{"formula": "Cl-terminated Si(100)-(2×1), one Cl per dimer atom", "case": "etch step (*Ge)2(*SiCl)SiCl + HCl(g) → (*Ge)2SiCl2 + *SiHCl (HCl breaking the Si-Si dimer bond; Ge in place of two of the site's Si neighbours), 1.18 nm² cell", "xc": "r²SCAN+rVV10", "length of the new Si-Cl bond in the product [Å]": 2.06, "length of the new Si-H bond in the product [Å]": 1.50}